Computed values

* clean GaAs(110), reaction N (adatom) + As (top layer) → N (top layer) + As (adatom) (an adatom's exchange into the top layer), 1.35 nm² cell: r²SCAN+rVV10 (remark: not checked against measurements) reaction energy -0.70 eV
* La2O3 glass, reaction La-O + HF → La-F + H-O of one molecule with one La-O bond, single representative site, r(La–O) = 2.48 Å, 7 O on the attacked La, 4 La on the leaving O, angles to the bond 93°/98°/103°: r²SCAN+rVV10 (remark: a learned potential made the glass; other bonds change too; the molecule falls apart with no barrier; the attacked bond doesn't fully break) zero-point correction to the reaction energy (from the free gas and the empty glass) 0.13 eV
* gas-phase abstraction pathway from Al(CH3)3 + H to Al(CH2)(CH3)2 + H2: ωB97M-V//ωB97X-D3(BJ) (remark: this method missed its lab check on activation energies) activation enthalpy at 298 K (from separated reactants, doublet path) 28.5 kJ/mol
* 4H-SiC in P6_3mc, Ti on the Si site neighboring a vacancy on the C sublattice, 4H polytype, charge -1, spin 1/2, on the hexagonal site of C and the quasi-cubic site of Si, about Cs symmetry, nucleus: Si with 4 C at 1.88 to 1.89 Å, 5.18 Å from the atom with the most spin, mean of 2 alike: HSE06 (remark: the isotropic part lacks core polarization) isotropic ²⁹Si hyperfine coupling a -28.3 MHz, axial ²⁹Si hyperfine coupling b (A∥ = a + 2b) -3.17 MHz
* a free-standing (011) film of 12 cation layers cut from polar orthorhombic (Pca21) ZrO2, polar axis c, 1×2 cell, with 1 × (O²⁻ added on the positive face and O²⁻ taken off on the negative face) per 76 Å² cell: one-shot HSE06 on r²SCAN+rVV10 orbitals and geometries (remark: this method missed its lab check; the k-mesh can miss a band edge) ionisation energy (from the bulk band edge, polarization's positive face) 7.01 eV, ionisation energy (from the bulk band edge, polarization's negative face) 7.09 eV
* clean AlN(10-10), surface Al atom (bonded to 3 N, and to O of the adsorbate; level with the adsorbate-free surface's top heavy atom; Al-N 1.84 to 1.89 Å, Al-adsorbate O 1.83 Å) beside reacted acetic acid (split into C2H3O2 (on Al) and H (on N)), 1.08 nm⁻² coverage: HSE06 ΔSCF on r²SCAN+rVV10 geometries (remark: its lab check passed, but had no case like this; other products may be lower) core-level Al 2p3/2 binding-energy shift (relative to the substrate's own line) 1.11 eV
* the reaction AlF* → Al* + F* on Al/Ir-terminated IrAl(110): RPBE//rev-vdW-DF2 (remark: this method puts whole depositions too far uphill) reaction energy (each species adsorbed separately) 1.74 eV
* 3C-SiC (space group F-43m) doped with 1.5×10²¹ cm⁻³ B occupying 3.12% of the C sites, periodically repeated neutral dopants, lattice constants fixed at the undoped r2SCAN values, no SOC: LAK on r²SCAN geometries (remark: not checked against measurements; its carriers are neither clearly free nor bound; the valence band edge is ill-defined) shift on doping of the lowest level into which the valence band edge splits (minority spin) -0.441 eV, spectral weight of the lowest level into which the valence band edge splits (minority spin) 29 %, shift on doping of the second-lowest level into which the valence band edge splits (minority spin) 0.354 eV, spectral weight of the second-lowest level into which the valence band edge splits (minority spin) 70 %
* Al2SiO5/GaN(0001) interface, Si atom (bonded to 4 O at 1.56 to 1.68 Å; 4.7 Å into the amorphous Al2SiO5 from the interface at the Ga face (0001) of GaN) in a stack: PBEsol ΔSCF on HSE06 geometries (remark: atoms' shifts narrowly missed their lab check; one small model of the interface; the frozen core made Si's shifts 12% too large in test molecules) core-level Si 2p binding-energy shift (relative to the mean line inside the amorphous Al2SiO5) -0.41 eV, initial-state part of the Si 2p shift (relative to the mean line inside the amorphous Al2SiO5) -0.40 eV, final-state (screening) part of the Si 2p shift (relative to the mean line inside the amorphous Al2SiO5) -0.01 eV
* a single Bi adatom on Si(100)-(2×1), with one H on each dimer atom, unreacted with the surface: r²SCAN+rVV10 (remark: this method missed its lab check; rests on an intact structure that is metastable against reacting with the surface) binding energy against the free atom (positive if bound) 0.26 eV
* β-Si3N4, Ga on the Si site, charge-state-specific ground-state geometry: r2SCAN (remark: not checked against measurements) relaxation volume (charge 0) 6.6 Å³
* SiH3(NMe2) adsorbed on bare NiAl(110), associative (non-dissociative) adsorption at 1.08 nm⁻²: vdW-DF2 shortest bond from adsorbate Si to surface Ni 2.35 Å